With r²SCAN, we obtain for the B20 CoSi(001) / about 10 Å of melt-quenched TiN / B20 CoSi(001) junction (the lowest in energy of 3 small samples, listed from the bottom up, close-packed rows parallel) (remark: a learned potential made the glass; the film is partly ordered) a net Bader charge per area of the lower CoSi of -1.5 e/nm², a net Bader charge per area of the TiN of 4.1 e/nm² and a net Bader charge per area of the upper CoSi of -2.6 e/nm².